DFT results

We ran HSE06 with spin–orbit coupling on the Al0.125Ga0.875As0.625Sb0.375/In0.5625Ga0.4375As0.8125Sb0.1875 heterojunction grown on In0.5625Ga0.4375As0.8125Sb0.1875(001) and found that its electron barrier from the first layer into the second is -0.428 eV, its hole barrier from the first layer into the second is 0.146 eV, its calculated first layer's gap is 0.604 eV and its calculated second layer's gap is 0.321 eV.
When the GaSb0.3125As0.6875/Al0.875In0.125As heterojunction grown on AlAs(001) is calculated with HSE06 with spin–orbit coupling, the electron barrier from the first layer into the second is 0.0867 eV, the hole barrier from the first layer into the second is 0.903 eV, the calculated first layer's gap is 0.900 eV and the calculated second layer's gap is 1.89 eV.
We ran a dielectric-dependent hybrid with spin–orbit coupling on the AgNbO3/SrHf0.25Zr0.75O3 heterojunction grown on NdScO3(001) (remark: this method failed a lab check: barrier for electrons) and found that its electron barrier from the first layer into the second is 2.42 eV.
We ran HSE06 with spin–orbit coupling on the In0.125Ga0.875As0.125Sb0.875/Al0.4375In0.5625As heterojunction grown on GaSb(110) and found that its electron barrier from the first layer into the second is -0.389 eV, its hole barrier from the first layer into the second is 0.684 eV, its calculated first layer's gap is 0.393 eV and its calculated second layer's gap is 0.687 eV.